Calculated properties

Calculations on an isolated pair of neutral Be and P atoms (lowest electronic state found, relative to the separate atoms) with scalar-relativistic MP2 (remark: not checked against measurements) yield an interaction energy ΔE_int at 0.07 Å of 7857.3 eV, an interaction energy ΔE_int at 0.1 Å of 4682.2 eV, an interaction energy ΔE_int at 0.125 Å of 3294.6 eV, an interaction energy ΔE_int at 0.15 Å of 2436.3 eV, an interaction energy ΔE_int at 0.2 Å of 1485.5 eV and an interaction energy ΔE_int at 0.25 Å of 998.3 eV.
Calculations on RhCl(CO)2 on Cl-precovered Rh(111) (3.0 Cl/nm²) (1.01 nm² cell) with optB88-vdW//rev-vdW-DF2 (remark: the same calculation in rev-vdW-DF2 missed its lab check on clean surfaces) yield an adsorbate binding energy (negative = attractive) of -3.44 eV and an adsorption energy relative to that on the clean surface (positive = destabilized) of 0.09 eV.
With r2SCAN+rVV10, we obtain for trifluoroacetylacetone (enol) adsorbed on amorphous HfO2 with 6.7 OH per nm² (coverage 0.84 per nm², intact) (remark: one small patch, and a learned potential made the glass; at best metastable, as a reacted form is lower in r2SCAN+rVV10) a deformation energy of the surface of 0.30 eV, an energy cost of distorting the adsorbate from its free geometry to its adsorbed geometry of 0.55 eV, an interaction energy between the deformed adsorbate and the deformed surface of -2.17 eV and an adsorption energy contribution from nonlocal vdW correlation of -0.61 eV.
Calculations on the recoil ejection of N from the surface of adsorbate-free AlN(10-10) (kick along the outward normal to the N atom, which has 4 N-Al bonds to the surface and lies 0.84 Å below the highest atom, 0.93 nm² cell at 0 K, one trajectory after a recoil of 12.51 eV) with r2SCAN molecular dynamics yield a kinetic energy of N along the surface normal at t = 43.17 fs of 1.25 eV, a kinetic energy of N along the surface normal at t = 56.76 fs of 0.80 eV and a kinetic energy of N along the surface normal at t = 72.92 fs of 0.51 eV.
With ωB97M-V/C-PCM//B3LYP-D4, we obtain for aqueous Nb–N bond cleavage by H2O2 (O–O bond intact) in the NbO(OH)2-NHNbO(OH)2 cluster model of an oxidized niobium nitride surface (3 further explicit waters, etchant at 1 mol/L, a path on which the metal first binds the new group) (remark: this method missed its lab check; rough, as its top isn't a saddle; the metal has fewer neighbors than in many solids, so may react far more easily than its film; the metal may hold too few waters; ωB97M-V's barriers on metals are below measured ones; forms with a further bridge, which can be much lower, were left out) a Gibbs free energy of activation ΔG‡ at 25 °C for the greatest climb from the reactants or any previously reached minimum (whether or not on the path) of 41.7 kJ/mol and a log10 of the Eyring rate constant per bond (s⁻¹) at 25 °C and 1 M etchant of 5.5.
Calculations on the etch step NF3(g) → F (on 1 Si) + NF2 (on 1 Si) (NF3 breaking its N-F bond) on clean Si(100) surface in the p(2×2) buckled-dimer reconstruction (1.18 nm² cell) with HSE06-D3(BJ)//r2SCAN+rVV10 (remark: not checked against measurements; its electronic state is in doubt) yield a ΔE (separated reactants → product, best site) of -4.67 eV.
Calculations on the gas-phase reaction AlH3(NEtMe2) → AlH(NEtMe2) + H2 with transition-state theory on CCSD(T)//PBE0-D3(BJ) (remark: not checked against measurements) yield a log10[k∞(200 °C)/s⁻¹] of -16.7, a log10[k∞(300 °C)/s⁻¹] of -11.4 and a log10[k∞(400 °C)/s⁻¹] of -7.7.
Calculations on polar orthorhombic (Pca21) HfO2 with Ce on 6.25% of the cation sites ((111) film at -3% biaxial strain, one quasi-random Hf30Ce2O64 cell, uniform polarization reversal with oxygen crossing the cation planes, through Pbcm) with HSE06 on r2SCAN+rVV10 geometries yield a calculated band gap E_g (at the transition state) of 4.00 eV.
Calculations on bis(ethylcyclopentadienyl)ruthenium adsorbed on β-Si3N4(0001) with 6.0 OH/nm² and 6.0 NH/nm² (1.50 nm² cell) with r2SCAN+rVV10 (remark: the slab has a lower form) yield a change in the cell's dipole moment on adsorption (positive if its positive end points outward) of 0.53 e Å, a zero-point vibrational energy correction to E_ads of 0.04 eV and a harmonic ΔS of adsorption at 250 °C and 1 bar of -189 J/(mol K).
Calculations on a Ge dopant on a Zr site in HfZrO4 (P-1, no. 2) (an ordered alloy, with the pure elements as reservoirs) with HSE06 (remark: a hybrid suits this metal reservoir poorly; not checked against measurements) yield a formation energy with the Fermi level at midgap of 7.06 eV, a ground-state defect charge for E_F − E_V = E_g/2 of 0.00 e, a formation energy at the VBM for charge state +2 of 5.17 eV, a formation energy at the VBM for charge state 0 of 7.06 eV and a formation energy at the VBM for charge state -2 of 14.68 eV.
Calculations on a F dopant on an O site in β-Ga2O3 (threefold (two octahedral Ga neighbors) O site, charge +1, no free-carrier scattering, 1e20 defects/cm³, averaged over directions) with PBEsol (partly with r2SCAN force constants) + T-matrix and Boltzmann transport (remark: the same calculation in r2SCAN missed its lab check on dopants that give free carriers; the defect's scattering is probably a little low) yield a phonon thermal conductivity at 300 K with mean free paths limited to 20 nm by boundary scattering of 5.48 W/m-K, a phonon thermal conductivity at 300 K with mean free paths limited to 100 nm by boundary scattering of 8.85 W/m-K and a phonon thermal conductivity at 300 K with mean free paths limited to 1000 nm by boundary scattering of 13.3 W/m-K.
Calculations on an In atom (bonded to 5 O; 3.45 Å from the defect) (the higher in shift of 2 such) at an O vacancy holding one H (charge -1; as H on metal; the missing O was bonded to 2 In and 1 Ga; nearest metals In at 2.0 Å, In at 2.0 Å, In at 3.4 Å, In at 3.4 Å and In at 3.5 Å) in amorphous In-Ga oxide (In:Ga = 3:1) with r²SCAN (remark: not checked against measurements; a learned potential made the glass; metals trap two of the electrons, and in HSE06 such forms are almost never as stable as charge +1; without the cell's charged background, about 0.2 eV higher per unit of positive charge; with the core hole its sign may differ) yield an In 1s BE shift (initial state only) vs. mean In BE of the defect-free film of -0.09 eV and an In 1s binding energy shift in the initial-state approximation, relative to the same atom without the defect of -0.03 eV.
Calculations on the isolated neutral Se–Bi diatomic system (lowest electronic state found, spin-unrestricted) with scalar-relativistic ωB97M-V (remark: unlike r2SCAN's) yield a number of unpaired electrons (n_α − n_β) at r = 0.7 Å of 1.
With PBE0-D3(BJ)//ωB97X-D3(BJ), we obtain for gaseous WFCl2⁻ (quintet, anion of: dichlorofluorotungsten) (remark: the singlet is spin-contaminated, so the true gap may differ much; a ground state's spin is unsure) a ΔE_elec(singlet − quintet) of 0.56 eV.
Calculations on the reaction [C6H5S]* + Hf(NMe2)4 → NMe2* + [C6H5S]Hf(NMe2)3 (Hf(NMe2)4 = tetrakis(dimethylamido)hafnium) at a full inhibitor layer of benzenethiol (bound by PhSH → C6H5S* + ½ H2; 5.4 per nm²) on Cu(111) (clean surface) (1.48 nm² cell) with optB88-vdW//r2SCAN+rVV10 (remark: not checked against measurements; a lower path may exist; an inhibitor lifts off the surface, over an unknown barrier; from a constrained structure, not a true saddle) yield a transition-state level, with the zero of energy at the separated reactants of 9.98 eV and an activation energy from the adsorbed state of 10.87 eV.
Calculations on gaseous MeN=CH2 (name: N-methylmethanimine) with CCSD(T)//ωB97X-D3(BJ) yield a first vertical ionization energy of 9.95 eV and an adiabatic IE of 9.09 eV.
Calculations on Al2O3/GaN(0001) interface with a nearby nitrogen vacancy (1.5 Å into the GaN from interface 1, the Ga face, (0001), of GaN against Al2O3, at a site bonded to 4 Ga, Fermi level at the VBM of GaN, against N2 molecules) with r²SCAN (remark: one site in one model; not checked against measurements) yield an E^f (q = 0) of 4.08 eV and an E^f (q = -1) of 6.24 eV.
With RPBE ΔSCF on r2SCAN+rVV10 geometries, we obtain for a C atom (bonded to 2 N, and to Ru of the surface) of intact adsorbed 1,3-dimethylimidazol-2-ylidene on Ru(0001), with a full layer of H in fcc hollows (coverage 0.99 per nm²) (remark: its lab check passed, but had no case like this; at best metastable, as a reacted form is lower) an E_B(C 1s) (E_F = 0, calibrated to one experimental line) of 285.94 eV.
With HISS, we obtain for a +2 charged peroxide defect (self-trapped holes) in amorphous indium gallium zinc oxide (In:Ga:Zn = 5:1:6) (remark: a learned potential made the glass; not checked against measurements, and a related check on crystals missed) a std. dev. of the (+2/0) CTL over VBM sites of 0.13 eV and a site-to-site spread (1σ) in the +2/0 transition level above E_v for sites at the top of the valence band of 0.11 eV.
With rev-vdW-DF2, we obtain for MoO2Cl2 on Si-precovered Mo(110) (16.9 Si/nm²) (1.12 nm² cell) (remark: this method missed its lab check on clean surfaces; the surface itself rearranges; the layer rearranges into a higher form than its reference, and a lower one may exist; a ligand has nearly left the adsorbed molecule) an adsorbate binding energy (negative = attractive) of -1.72 eV.
With rev-vdW-DF2 with HSE06 band edges, we obtain for interstitial Ti in zinc-blende InSb (F-43m) (with the pure elements as reservoirs) (remark: an unsure finite-size correction; a lower state may be missing; not checked against measurements) a formation energy with the Fermi level at midgap of 1.22 eV and a ground-state defect charge for E_F − E_V = E_g/2 of 3 e.
Calculations on one sodium atom on an unsupported, defect-free monolayer of InSe (at the transition state for passing through) with r2SCAN+rVV10 yield an atom–sheet distance, measured from the sheet's mid-plane of 1.93 angstrom, a q_Bader(Na) of 0.79 e, a nearest-neighbor Na–Se distance of 2.56 angstrom, a nearest-neighbor Na–In distance of 2.75 angstrom and a deformation energy of the sheet of 1.15 eV.
With r2SCAN+rVV10//rev-vdW-DF2, we obtain for the (103) surface plane of MoSi2 (I4/mmm, no. 139) (axes: 3.2 × 3.2 × 7.9 Å) (remark: not checked against measurements) an electron work function of 4.65 eV. Experiment gives MoSi2 (I4/mmm) a work function of 4.73 eV.
With r2SCAN ΔSCF on r2SCAN+rVV10 geometries, we obtain for a surface Ir atom (bonded to 9 Ir, and to Cl of the adsorbate; 0.1 Å above the adsorbate-free surface's top heavy atom; one of 2 alike) beside intact adsorbed MoCl5 on bare Ir(111) (coverage 0.98 per nm²) (remark: its lab check passed, but had no case like this; may be in another magnetic state) an E_B(Ir 4f7/2) (E_F = 0, calibrated to one experimental line) of 60.37 eV, an Ir 4f7/2 core-level shift with respect to the substrate line of -0.44 eV, an initial-state contribution to the Ir 4f7/2 core-level shift relative to the substrate peak of -0.26 eV and a final-state relaxation term in BE(Ir 4f7/2) − BE(substrate Ir 4f7/2) of -0.18 eV.